First-principles data

DFT-LDA predicts that RbGaBr2Cl in P-1 has a me* of 0.77 m_0.

HSE06 hybrid DFT predicts that In2AlGaSbAs3 in Cm has a me* of 0.05 m_0.

r2SCAN meta-GGA gives Sc2In3Ga3N8 in P3m1 a me* of 0.20 m_0.

SOGGA gives YBiO4 in I41/amd a me* of 0.25 m_0.

vdW-DF2 predicts that InGaSSe in Pmn21 (remark: doubtful: it relaxed to a cell whose proportions differ from the given one's by over 8%) has a me* of 0.44 m_0.

HSE06 hybrid DFT predicts that BaSbO3 in C2/m (remark: doubtful) has a me* of 0.29 m_0.

N12 gives SrCaSc2N2O2 in Pm (remark: doubtful) a me* of 1.00 m_0.

GAM predicts that Ga5AlP2As4 in R3 has a me* of 0.08 m_0.

MS-PBEl gives AlSnO3 in P-31m a me* of 0.32 m_0.

SOGGA predicts that SnSbAsO6 in P312 has a me* of 0.31 m_0.

r2SCAN+D3(BJ) gives Fr4K2IBr5 in Cm a me* of 0.35 m_0.

SOGGA11 gives YSc2In2N5 in I4/mmm a me* of 0.36 m_0.

r2SCAN+D3(BJ)-ATM gives Y2In2Se5S in Cm a me* of 0.19 m_0.

DFT-LDA gives half-Heusler TiIrAs in F-43m a me* of 0.57 m_0.

HLE16 predicts that Ba4SbSe2Br in I4/mmm has a me* of 0.60 m_0.

BLYP gives MgCdZn2Se4 in I-42m a me* of 0.11 m_0.